DFT results

Ge2Pt3 (No. 63), (100)-oriented surface by r2SCAN => γ_surf 1.13 J m-2
Cl4FSb (No. 87) by optB86b-vdW => E_form -1.12 eV per atom
Ag2Ge2RuS5 (No. 9) by r2SCAN+rVV10 => E_form -0.27 eV per atom
LiAl2NbO6 (R3) by r2SCAN => total magnetic moment per atom 0.00 Bohr magnetons per atom
Al2Fe2Mn6Nb2TaZr2 (No. 82), (110)-oriented surface by r2SCAN => γ_surf 2.22 J m-2
Hf2S5 (No. 12) by r2SCAN+rVV10 => cell volume per atom 22.4 Å3/atom
Ga8Si (No. 13) by r2SCAN => density 5.57 g cm⁻³, energy above the convex hull of competing phases 19 meV/atom, E_coh per atom 3.02 eV per atom, density of states at the Fermi level 0.14 per eV per atom
As2Ba4Te (No. 81) by HSE06 => theoretical band gap 1.66 eV
3R-AgNiO2 (No. 166) by r2SCAN => E_form -0.80 eV per atom
MgHfMn2 (Cm) by r2SCAN => cell volume per atom 17.9 Å3/atom
CrF8Sr3 (No. 47) by r2SCAN+U => density 4.30 g cm⁻³, energy above the convex hull of competing phases 93 meV/atom
F6TiY (No. 2) by r2SCAN+U (remark: the magnetic order is undecided) => largest local moment 0.73 μB, magnetization 0.08 T, lowest energy among non-FM spin configurations, referenced to FM 0.0 meV per magnetic atom
GaPtTaTe5 (No. 8) by r2SCAN+rVV10 => E_form -0.38 eV per atom
O2V(M1) (No. 14), spin-unpolarized by r2SCAN+U => density 4.74 g cm⁻³ [experimental value: VO2 (P21/c): density = 4.65 g/cm³ (specific gravity)]
MoRuSi2Sm (No. 119) by PBEsol => E_form -0.60 eV per atom
Br2CsI (No. 62), (101)-oriented surface by r2SCAN+rVV10 => γ_surf 0.20 J m-2
AuGaO5Pd2 (No. 11) by r2SCAN => total magnetic moment per atom 0.00 Bohr magnetons per atom
Ba4FeMnO12Ta2 (No. 131) by HSE06 => theoretical band gap 2.31 eV
Ac8Ru4O19 (P-4) by PBEsol => total magnetic moment per atom 0.00 Bohr magnetons per atom
FeTa3N6 (Ia-3) by r2SCAN => E_form -0.96 eV per atom
Ni4Si3 (Pmc21) by r2SCAN => E_form -0.48 eV per atom
MgO6W2 (No. 60) by r2SCAN+U => shear modulus G 82 GPa, Young's modulus E 213 GPa
AcCuO3 (No. 221) by r2SCAN+U => incompressibility 168 GPa
Co3Ga4Li3 (No. 147) by r2SCAN (remark: the magnetic order is undecided) => largest local moment 1.87 μB, magnetization 0.40 T, Fermi-level spin polarization magnitude 15 %, lowest energy among non-FM spin configurations, referenced to FM 0.0 meV per magnetic atom